Formula & System & Functional & Remark & Result \\
\hline
Si(nPr)Cl3 adsorbed on amorphous HfO2 with 6.7 OH per nm² & molecular adsorbate, areal density 0.84 nm⁻² & r2SCAN+rVV10 & one small patch, and a learned potential made the glass; at best metastable, as a reacted form is lower in r2SCAN+rVV10 & shortest bond from adsorbate Cl to surface Hf 3.39 Å; shortest hydrogen bond (O-H···Cl, from the surface's H to the acceptor) 2.52 Å; largest change in Si-Cl bond length on adsorption 0.023 Å \\
reaction Ni(iPr-dad)* → Ni* + iPr-dad* on Ni/Si-terminated NiSi(111) & iPr-dad: 1,4-diisopropyl-1,4-diazabutadiene & harmonic transition-state theory on rev-vdW-DF2 & this method missed its lab check on barriers; the surface itself rearranges; the barrier may be too low, as DFT didn't follow the whole path; the barrier may be far too high, as the path may not begin at the reactant's lowest pose & log10 of the backward rate constant in s⁻¹ (300 °C, per site at unit coverages) 0.2 \\
Cu(100) (clean surface) & ordered monolayer of the thiol C4H10S (R-SH → RS* + ½ H2, R = butyl), Γ = 3.94 molecules nm⁻², 1/cell & r2SCAN+rVV10 on rev-vdW-DF2 geometries & not checked against measurements & work function of the uncoated surface 4.66 eV \\
amorphous In-Zn-O with In:Zn = 1:1 & O atom (bonded to 3 In and 1 Zn; to 2 In and 1 Zn without the defect; 3.59 Å from the defect) at an O vacancy (charge 0; the missing O was bonded to 3 In and 1 Zn; nearest metals In at 2.0 Å, In at 2.4 Å, Zn at 2.6 Å, In at 2.8 Å and Zn at 3.4 Å) & HSE06 on r2SCAN geometries & such values missed their lab check; a learned potential made the glass & quadrupole coupling C_Q of ¹⁷O 3.53 MHz \\